Ta4HfC5 (C2/m) by PET-OMAD-S (machine-learned potential) => lowest optical-branch frequency at the BZ center (negative for an imaginary mode) 92.97 cm^-1
monoclinic Au2CoRh (C2/m) by SevenNet-l3i5 (machine-learned potential) => lowest optical-branch frequency at the BZ center (negative for an imaginary mode) 54.68 cm^-1
monoclinic NiCo2PtSi4 (Pm) by MACE-MPA-0 (machine-learned potential) => lowest optical-branch frequency at the BZ center (negative for an imaginary mode) 100.4 cm^-1
4H-Ge by r²SCAN => lowest optical-branch frequency at the BZ center (negative for an imaginary mode) 50.97 cm^-1
monoclinic Ga4P2AsSb (Cm) by PBE => lowest optical-branch frequency at the BZ center (negative for an imaginary mode) 52.51 cm^-1
tetragonal HfSrSb2Se2 (P4mm) by PBEsol => lowest optical-branch frequency at the BZ center (negative for an imaginary mode) -30.66 cm^-1
wurtzite CdS (P6_3mc) by PBEsol => lowest optical-branch frequency at the BZ center (negative for an imaginary mode) 44.15 cm^-1
trigonal Al2GaB3N6 (P3m1), +4.5% shear, axes [11-20] and [1-100] by r²SCAN => lowest optical-branch frequency at the BZ center (negative for an imaginary mode) 107.6 cm^-1, direction-averaged optical dielectric constant 4.783, static refractive index n(0) averaged over directions 2.187
monoclinic Zn2SnCuO4 (C2/m) by SevenNet-l3i5 (machine-learned potential) => lowest optical-branch frequency at the BZ center (negative for an imaginary mode) 75.37 cm^-1
GeSi5 (I-4m2), -2.25% biaxial strain in the (001) plane, other dimensions held by SevenNet-0 (machine-learned potential) => lowest optical-branch frequency at the BZ center (negative for an imaginary mode) 116.7 cm^-1
cubic Pb3V (Pm-3n) by SevenNet-0 (machine-learned potential) => lowest optical-branch frequency at the BZ center (negative for an imaginary mode) -60.04 cm^-1
cubic AlFe (Pm-3m), under biaxial strain of +0.8% in the (001) plane by PET-OMat-S (machine-learned potential) => lowest optical-branch frequency at the BZ center (negative for an imaginary mode) 335.9 cm^-1
SiPBr (Ima2) by PET-MAD-S 1.6+D3(BJ) (machine-learned potential) (remark: doubtful: it relaxed to a cell whose proportions differ from the given one's by over 8%) => lowest optical-branch frequency at the BZ center (negative for an imaginary mode) 67.93 cm^-1
orthorhombic Mo2Nb (Fmmm) by PBE => lowest optical-branch frequency at the BZ center (negative for an imaginary mode) 145.1 cm^-1
hexagonal MoTiN2 (P6_3/mmc), at 4 gigapascals by PBEsol => lowest optical-branch frequency at the BZ center (negative for an imaginary mode) 136.0 cm^-1
hexagonal ReO3 (P6_322), (0001) in-plane biaxial strain of +3%, no out-of-plane cell relaxation by MACE-MPA-0 (machine-learned potential) => lowest optical-branch frequency at the BZ center (negative for an imaginary mode) 136.4 cm^-1
GaAlN2 (R3m), +2.25% shear strain between [11-20] and [1-100] by PBEsol => lowest optical-branch frequency at the BZ center (negative for an imaginary mode) 174.8 cm^-1
tetragonal Cd4GeSiO8 (I-4) by MACE-MPA-0 (machine-learned potential) => lowest optical-branch frequency at the BZ center (negative for an imaginary mode) 55.08 cm^-1
tetragonal Ru2TaTi (P4/mmm) by PBE => lowest optical-branch frequency at the BZ center (negative for an imaginary mode) 120.2 cm^-1
half-Heusler PdScSb by r2SCAN+rVV10 => lowest optical-branch frequency at the BZ center (negative for an imaginary mode) 170.8 cm^-1
hexagonal CrSi2, +1.2% strain applied along the [0001] axis by PBEsol => lowest optical-branch frequency at the BZ center (negative for an imaginary mode) 204.8 cm^-1
In5Sb4As (Imm2) by PET-MAD-S 1.6 (machine-learned potential) => lowest optical-branch frequency at the BZ center (negative for an imaginary mode) 37.47 cm^-1
orthorhombic SnSi3 (Fmm2), under biaxial strain of -1.5% in the (010) plane by PBEsol => lowest optical-branch frequency at the BZ center (negative for an imaginary mode) 83.41 cm^-1
tetragonal InAu2Sb (P4/mmm) by PET-OMat-S (machine-learned potential) (remark: doubtful: it relaxed to a cell whose proportions differ from the given one's by over 8%) => lowest optical-branch frequency at the BZ center (negative for an imaginary mode) -35.74 cm^-1
CsScF4 (I-4m2) by SevenNet-l3i5 (machine-learned potential) => lowest optical-branch frequency at the BZ center (negative for an imaginary mode) -43.62 cm^-1
rhombohedral LiPF6 (R-3), under biaxial strain of +2% in the (0001) plane by PBE => lowest optical-branch frequency at the BZ center (negative for an imaginary mode) 43.40 cm^-1, direction-averaged optical dielectric constant 1.832, static refractive index n(0) averaged over directions 1.354, optical anisotropy Δn (ne − no) 0.000
monoclinic Nb3Hf2CN4 (Cm) by PET-MAD-S 1.6 (machine-learned potential) => lowest optical-branch frequency at the BZ center (negative for an imaginary mode) 107.8 cm^-1
tetragonal AlTiC2 (P4/mmm) by r²SCAN => lowest optical-branch frequency at the BZ center (negative for an imaginary mode) 239.2 cm^-1
rutile SnO2 (P42/mnm) by PBE => lowest optical-branch frequency at the BZ center (negative for an imaginary mode) 108.8 cm^-1
trigonal CdPbI4 (P3m1), under biaxial strain of +3.6% in the (0001) plane by LDA => lowest optical-branch frequency at the BZ center (negative for an imaginary mode) 17.32 cm^-1
orthorhombic KCNTe (Pbcm) by vdW-DF => lowest optical-branch frequency at the BZ center (negative for an imaginary mode) 24.05 cm^-1
tetragonal Al3GaN4 (P-4m2), under biaxial strain of -3.6% in the (110) plane by PBEsol => lowest optical-branch frequency at the BZ center (negative for an imaginary mode) 183.3 cm^-1